Simulation summary

According to SCAN+rVV10, LiFeBr$_{4}$ in I$\bar{4}$ (remark: doubtful: it relaxed to a cell whose proportions differ from the given one's by over 8%) has a net spin moment of 0.83 μ_B/atom.